Calculated properties

Q: What does B2GP-PLYP-D3(BJ)//ωB97X-D3(BJ) give for the reaction GeF$_{2}$(NH$_{2}$)$_{2}$(g) + e⁻ → GeF(NH$_{2}$)$_{2}$⁺(g) + F(g) + 2e⁻ (remark: not checked against measurements)?
A: The thermodynamic threshold (T = 0 K) is 12.63 eV.

Q: What does ωB97M(2)//PBE0-D3(BJ) give for the gas-phase reaction Zn(CH2Ph)Cl → ZnCl + CH2Ph (remark: the same calculation in ωB97M-V missed its lab check)?
A: The bond dissociation energy at 298 K (as an enthalpy) is 262.8 kJ mol⁻¹.

Q: What does rev-vdW-DF2 give for F transfer from adsorbed SiClF to the Ni/Si-terminated NiSi(010) surface (unit cell with b < a < c) to give SiCl* and F* (remark: not checked against measurements)?
A: The reaction energy with each species adsorbed separately is -0.30 eV.

Task: estimate the LAK ΔSCF on r2SCAN geometries result for a Ga atom (neighbours O at 1.82, 1.85 and 1.88 Å; H at 1.62 Å; nearest metal Zn at 2.96 Å; 1.62 Å from the defect) at an O vacancy holding two H (charge +2; as one H on metal and a hydroxyl; the missing O was bonded to 2 In, 1 Ga and 1 Zn; nearest metals Zn at 2.0 Å, Ga at 2.1 Å, In at 2.6 Å, In at 2.7 Å and Ga at 3.3 Å) in amorphous InGaZnO$_{4}$ with a low mass density of 4.75 g cm⁻³ (remark: not checked against measurements; a learned potential made the glass; without the cell's charged background, about 0.2 eV higher per unit of positive charge).
Answer: Ga 2p BE shift vs. mean Ga BE of the defect-free film 0.21 eV

Task: estimate the LAK on r2SCAN geometries result for an O atom (bonded to 3 Zn; 3.92 Å from the defect) at interstitial H (charge -1; as a hydroxyl; nearest metals Zn at 2.3 Å, Zn at 2.4 Å, In at 2.5 Å, In at 2.7 Å and In at 3.3 Å) in amorphous In-Ga-Zn oxide (In:Ga:Zn = 2:1:2) (remark: such values missed their lab check; a learned potential made the glass; metals trap two of the electrons, and in HSE06 such forms are almost never as stable as charge +1; includes a lasting rearrangement of the glass).
Answer: oxygen-17 quadrupolar coupling C_Q 3.62 MHz

Q: What does binary-encounter-Bethe (BEB) theory on Hartree-Fock orbitals with an ωB97M-V threshold give for gaseous ZrCl4(OMe2) (name: tetrachloro(dimethyl ether)zirconium) (remark: not checked against measurements; Hartree-Fock's electronic state may differ from DFT's)?
A: The ionization rate constant K$_{iz}$ for Maxwellian electrons at T$_{e}$ = 2 eV is 3.1e-16 m³/s, the ionization rate constant K$_{iz}$ for Maxwellian electrons at T$_{e}$ = 3 eV is 3.3e-15 m³/s, the ionization rate constant K$_{iz}$ for Maxwellian electrons at T$_{e}$ = 5 eV is 2.5e-14 m³/s and the ionization rate constant K$_{iz}$ for Maxwellian electrons at T$_{e}$ = 10 eV is 1.4e-13 m³/s.

Task: estimate the rev-vdW-DF2 result for adsorbed CH$_{3}$C on the (111) surface of rhodium (simulation cell of 1.01 nm² in the surface plane) (remark: a forced packing, past saturation).
Answer: electron work function at a surface coverage of 10.9 nm⁻² 3.01 eV, adsorbate Bader charge, averaged over the adlayer, at 10.9 adsorbates/nm² -0.24 e, electron work function at a surface coverage of 11.9 nm⁻² 2.92 eV and adsorbate Bader charge, averaged over the adlayer, at 11.9 adsorbates/nm² -0.25 e

Q: What does r2SCAN+rVV10 give for the reaction Zr(acac)2* + F* + Sn(acac)2(g) → Zr(acac)3* + SnF(acac)(g) at a top Zr atom (originally bonded to 6 F) on ZrF$_{4}$ (β polymorph), (-111) surface (lateral cell area of 1.80 nm²) (remark: not checked against measurements)?
A: The reaction energy for uptake of the ligand is -0.15 eV.

Q: What does transition-state theory on ωB97M-V//r2SCAN+rVV10 give for the reaction O-H* + Ru(tmm)(CO)3 → O-Ru(CO)3(tmm·H)* (Ru(tmm)(CO)3 = tricarbonyl(trimethylenemethane)ruthenium) at a full inhibitor layer of acetic acid (bound by AcOH + OH* → C2H3O2* + H2O; 0.7 per nm²) on methylated amorphous SiO$_{2}$ as a model for SiOCH, with 2.8 Si–CH$_{3}$ nm⁻² and 1.4 OH nm⁻² (lateral cell area 1.45 nm², under 10 Pa of gas) (remark: not checked against measurements; one patch of a glass that a learned potential made; the product can fall back, so it assumes a further step that takes 1 s; the slab may have a lower form; with estimated vibrations)?
A: The log10 of the net turnover frequency in s⁻¹ at 150 °C, neglecting competing reactions is -27.1, the log10 of the net turnover frequency in s⁻¹ at 250 °C, neglecting competing reactions is -24.2 and the log10 of the net turnover frequency in s⁻¹ at 350 °C, neglecting competing reactions is -22.5.

Q: What does PBEsol + non-self-consistent spin-orbit coupling on rescaled r2SCAN geometries give for a free-standing 1.29 nm diameter [110] nanowire of NbAs (I41md) (36 atoms per repeat, as Nb18As18, 300 K, current along the wire) (remark: not checked against measurements; partly reconstructed from the ideal cut; the k-mesh may miscount a channel)?
A: The ballistic conductance G$_{b}$ is 4.90 G₀, the ballistic conductance normalised to cross-sectional area is 0.297 ×10¹⁵ S/m², the area-normalized ballistic conductance relative to bulk is 5.68 and the bulk-normalized conductivity (CRTA, same τ as bulk) is 3.20.

Q: What does HSE06 ΔSCF on r2SCAN+rVV10 geometries give for a C atom (bonded to 2 H and 2 C) of intact adsorbed Si(nPr)Cl3 on hydroxylated (-111) face of monoclinic-phase HfO$_{2}$ bearing 2.3 terminal and 2.3 bridging OH groups per square nanometer (surface coverage 0.76 nm⁻²) (remark: its lab check passed, but had no case like this; at best metastable, as a reacted form is lower)?
A: The C 1s binding energy (referenced to the vacuum level of the adsorbate-free surface, calibrated to one measured line) is 290.06 eV.

Q: What does transition-state theory on optB88-vdW//r2SCAN+rVV10 give for the reaction HfCl4 → HfCl3* + Cl* at a full inhibitor layer of diethyl sulfide (bound by Et2S → C4H9S* + ½ H2; 2.7 per nm²), less one molecule per cell, on clean (111) surface of copper (lateral cell area 1.48 nm², under 10 Pa of gas) (remark: not checked against measurements; the inhibitors move aside, over an unknown barrier; the product can fall back, so it assumes a further step that takes 1 s; with estimated vibrations)?
A: The log10 of the net turnover frequency in s⁻¹ at 150 °C, neglecting competing reactions is -2.1, the log10 of the net turnover frequency in s⁻¹ at 250 °C, neglecting competing reactions is -3.0 and the log10 of the net turnover frequency in s⁻¹ at 350 °C, neglecting competing reactions is -4.4.

Q: What does ωB97X-D3(BJ) give for gaseous VH(OH)Cl3?
A: The net dipole moment is 2.04 D.

Q: What does DD-PBE0 give for amorphous indium gallium oxide (In:Ga = 1:1 in atomic ratio) with interstitial hydrogen (32 potential electron traps sampled, Fermi level at the conduction band bottom) (remark: a learned potential made the glass)?
A: The percentage of sites whose stable charge state is +1 is 94 % and the percentage of sites whose stable charge state is -1 is 6 %.

Task: estimate the r2SCAN+rVV10 + harmonic transition-state theory on rescaled r2SCAN geometries and vibrations result for $\mathrm{N_{i}}$ diffusion in Al$_{3}$Sc (Pm-3m) (p(N$_{2}$) = 1 bar, dilute-solution approximation, compound formation neglected) (remark: not checked against measurements; beyond the dilute limit, so only a formal value).
Answer: log10 permeability in atoms/(m·s) at 100 °C 13.4, log10 permeability in atoms/(m·s) at 400 °C 15.4 and log10 permeability in atoms/(m·s) at 800 °C 16.4

Task: estimate the r2SCAN + Boltzmann transport with electron-phonon scattering result for half-Heusler MgPtSb (F-43m) (remark: this method missed its lab check).
Answer: phonon contribution to the electrical resistivity at 295 K 11.6 μΩ cm and electron mean free path λ at 295 K, from the ρλ product and the phonon-limited resistivity 9.90 nm

Q: What does r2SCAN meta-GGA give for a Ga atom (bonded to 4 O; 3.82 Å from the defect) at an O vacancy (charge 0; the missing O was bonded to 2 In and 1 Ga; nearest metals Ga at 1.6 Å, In at 2.2 Å, In at 2.6 Å, Ga at 3.0 Å and In at 3.6 Å) in a-In-Ga-O (cation ratio In:Ga = 3:1) (remark: not checked against measurements; a learned potential made the glass; with the core hole its sign may differ)?
A: The Ga 1s binding energy shift in the initial-state approximation, relative to the Ga mean in the pristine film is -0.07 eV and the initial-state chemical shift of the Ga 1s XPS binding energy from the same atom's defect-free value is 0.01 eV.

Q: What does ωB97M-V//PBE0-D3(BJ) give for the gas-phase reaction InCl3 + H2O → InCl2(OH) + HCl (remark: not checked against measurements)?
A: The ΔH_298K for the reaction is 78.8 kJ mol⁻¹, the Gibbs free energy of reaction at 298 K and 1 bar is 76 kJ mol⁻¹, the Gibbs free energy of reaction at 500 K and 1 bar is 73 kJ mol⁻¹ and the Gibbs free energy of reaction at 700 K and 1 bar is 70 kJ mol⁻¹.

Task: estimate the scalar-relativistic LDA result for an isolated system of one neutral rhenium atom and one neutral platinum atom (ΔE = E$_{pair}$ − ΣE_atom, lowest electronic state identified) (remark: not checked against measurements).
Answer: E$_{int}$ at R = 1 Å 300.1 eV

Task: estimate the HSE06 + Boltzmann transport with a constant relaxation time result for YMg$_{4}$Cu (Cmmm) (after r2SCAN structural relaxation, unit cell with c < a < b) (remark: the same calculation in r2SCAN missed its lab check on Hall coefficients for a constant mean free path; a component's sign depends on the scattering that is assumed; so anisotropic that a polycrystal's value can lie far from the mean).
Answer: normal Hall coefficient at 295 K (low field along a, negative for n-type conduction) -0.086 ×10⁻¹⁰ m³/C, ordinary R$_{H}$ at 295 K (H ∥ b, low-field limit, negative if electron-like) 0.067 ×10⁻¹⁰ m³/C, ordinary weak-field Hall coefficient at 295 K with the field along the c axis (negative for electron-like carriers) -2.99 ×10⁻¹⁰ m³/C and direction-averaged initial slope dρ_H/dB of the ordinary Hall resistivity at 295 K (negative if electron-like) -1.00 ×10⁻¹⁰ m³/C

Q: What does r2SCAN meta-GGA give for a rhodium-for-gallium substitution (RhGa) in β-Ga$_{2}$O$_{3}$ (charge 0, on the Ga site with 6 O at 1.94 to 2.07 Å, atom: O with 3 Ga at 1.87 to 2.08 Å and 1 Rh at 2.02 Å, 2.0 Å from the defect)?
A: The ground-state q$_{Bader}$(O) is -1.20 e and the defect-induced change in the Bader charge on oxygen is 0.11 e.

Q: What does LAK ΔSCF on r2SCAN geometries give for the O atom (of those within 4 Å) whose 1s level changes most at an O vacancy holding one H (charge -1; with two electrons trapped on metals) in amorphous In-Zn oxide (In:Zn = 1:1) (remark: not checked against measurements; a learned potential made the glass; most sites may ionize in a larger cell; some sites aren't minima in HSE06; most sites are probably less stable than at charge +1)?
A: The site-to-site variation (1σ) in the O 1s core-level shift across 5 sites is 0.69 eV.

Task: estimate the r2SCAN meta-GGA result for heavily molybdenum-doped In$_{2}$O$_{3}$ (Ia-3) with 6.25% indium-site substitution (1.9×10²¹ cm⁻³) (dopants: neutral and periodic, site neighbors: 6 O, lattice: undoped r2SCAN, site symmetry: -3, SOC: off) (remark: the same calculation in HSE06 missed its lab check; another form is close in energy, and other methods may prefer it; dopant states pin the Fermi level, so the carrier count is an estimate).
Answer: calculated ΔE$_{g}$ on doping (host-like band edges) 0.200 eV

Task: estimate the PBEsol ΔSCF on r2SCAN+rVV10 geometries result for a C atom (bonded to H and 2 C) of intact adsorbed hexafluoroacetylacetone (enol) on amorphous Al2O3 with 7.2 OH per nm² (coverage 0.90 per nm²) (remark: not checked against measurements; one small patch, and a learned potential made the glass; the surface is metastable, as it has a lower form; less sure, as electrons probably drifted into a level that the hole pulls down).
Answer: C 1s core-level shift (CLS) referenced to C bonded to H and 2 C atoms in gas-phase hexafluoroacetylacetone (Hhfac) -1.34 eV